Calculated properties

Crystal  System  Method  Remark  Eth (thermochemical, 0 K) [eV]
reaction In(SH)3(g) + e⁻ → In(SH)2(g) + SH⁻(g)  -  ωB97M-V//ωB97X-D3(BJ)  not checked against measurements  0.82
gas-phase dipolar dissociation e⁻ + BCl(AsH3) → BCl⁻ + AsH3⁺ + e⁻  -  CCSD(T)//ωB97X-D3(BJ)  not checked against measurements; the neutral has a lower form  9.82
the gas-phase dissociative electron attachment e⁻ + MnO → Mn + O⁻  -  ωB97M-V//ωB97X-D3(BJ)  not checked against measurements  2.03
gas-phase dissociative electron attachment e⁻ + Ru(EtCp)(CO)2 → Ru(CO)2 + EtCp⁻  -  PBE0-D3(BJ)//ωB97X-D3(BJ)  not checked against measurements  2.45
gas-phase dissociative electron attachment e⁻ + InH2(NHtBu) → InH2⁻ + NHtBu  -  B2GP-PLYP-D3(BJ)//ωB97X-D3(BJ)  not checked against measurements  1.77
gas-phase electron-impact dissociative ionization NbO2F + e⁻ → F⁺ + NbO2 + 2e⁻  -  CCSD(T)//ωB97X-D3(BJ)  not checked against measurements; some of this molecule's thresholds have a large triples correction  23.36
the gas-phase dissociative electron attachment e⁻ + Ru(CO)3(N2) → Ru(CO)2(N2)⁻ + CO  -  r2SCAN-D4//ωB97X-D3(BJ)  not checked against measurements  0.10
gas-phase dissociative ionization e⁻ + IrCp(CO)(NMe3) → IrCp(CO) + NMe3⁺ + 2 e⁻  -  B2GP-PLYP-D3(BJ)//ωB97X-D3(BJ)  not checked against measurements; a ground state's spin is unsure  9.72
gas-phase dissociative electron attachment e⁻ + 1-C6H12 → CH2CHCH2CH2 + C2H5⁻  parent molecule: 1-hexene  PBE0-D3(BJ)//ωB97X-D3(BJ)  not checked against measurements  3.97
gas-phase ion-pair formation e⁻ + AlMe2(vinyl) → AlMe2⁺ + C2H3⁻ + e⁻  -  CCSD(T)//ωB97X-D3(BJ)  not checked against measurements  9.45
gas-phase dissociative electron attachment e⁻ + Si(O)MeF → Si(O)Me⁻ + F  -  PBE0-D3(BJ)//ωB97X-D3(BJ)  not checked against measurements  4.46
the gas-phase dissociative electron attachment e⁻ + SnHF2 → SnHF + F⁻  -  r2SCAN-D4//ωB97X-D3(BJ)  not checked against measurements  0.42
reaction ZnCl(NiPr2)(g) + e⁻ → ZnCl(g) + NiPr2⁻(g)  -  r2SCAN-D4//ωB97X-D3(BJ)  not checked against measurements  2.19
electron-impact fragmentation of CHF2OCH3 gas into the cation CH3OCF2⁺ and the atomic anion H⁻  parent molecule: difluoromethyl methyl ether  ωB97M-V//ωB97X-D3(BJ)  not checked against measurements  10.75
gas-phase ion-pair formation e⁻ + GeMe3(NC4H8) → GeMe2(NC4H8)⁺ + CH3⁻ + e⁻  ligand: pyrrolidino  ωB97M-V//ωB97X-D3(BJ)  not checked against measurements  8.82
gas-phase dissociative electron attachment e⁻ + GeCl2(OtBu) → GeCl2 + OtBu⁻  -  PBE0-D3(BJ)//ωB97X-D3(BJ)  not checked against measurements  0.07
the gas-phase ion-pair formation e⁻ + MnMe(CO)2 → Mn(CO)2⁺ + CH3⁻ + e⁻  -  B2GP-PLYP-D3(BJ)//ωB97X-D3(BJ)  not checked against measurements; spin-contaminated  8.32
gas-phase dissociative ionization e⁻ + WCpH2 → WCpH⁺ + H + 2 e⁻  -  B2GP-PLYP-D3(BJ)//ωB97X-D3(BJ)  not checked against measurements; a ground state's spin is unsure  9.20
reaction MoF5Cl(g) + e⁻ → MoF4Cl(g) + F⁻(g)  -  PBE0-D3(BJ)//ωB97X-D3(BJ)  not checked against measurements  0.08
reaction MgCl(OH)(g) + e⁻ → MgCl⁺(g) + OH(g) + 2e⁻  -  ωB97M-V//ωB97X-D3(BJ)  not checked against measurements  12.28
gas-phase dissociative ionization e⁻ + BMeEt → BEt + CH3⁺ + 2 e⁻  -  r2SCAN-D4//ωB97X-D3(BJ)  not checked against measurements  13.63
NH2⁺ + TaF + 2e⁻ fragmentation channel of gas-phase TaF(NH2) under electron impact  -  CCSD(T)//ωB97X-D3(BJ)  not checked against measurements; a ground state's spin is unsure; spin-contaminated  15.55
the gas-phase dissociative electron attachment e⁻ + GaMe(SiMe3) → GaMe + SiMe3⁻  -  B2GP-PLYP-D3(BJ)//ωB97X-D3(BJ)  not checked against measurements  0.50
gas-phase dissociative ionization e⁻ + GaF3(NHMe2) → GaF2(NHMe2)⁺ + F + 2 e⁻  -  ωB97M-V//ωB97X-D3(BJ)  not checked against measurements  12.46